Crystal  Symmetry  Case  Method  Remark  Result
an isolated pair of neutral Sn and Ta atoms  -  lowest electronic state found, spin-unrestricted  scalar-relativistic ωB97M-V  unlike r2SCAN's  twice the total spin projection (2S_z) at 0.4 Å 1; twice the total spin projection (2S_z) at 1.6 Å 1
PtIn  C2/m  r2SCAN structure, axes b < c < a  r2SCAN  -  product of bulk resistivity and electron mean free path ρ_0λ (constant λ, conductivity averaged over directions) 15.5 ×10⁻¹⁶ Ω m²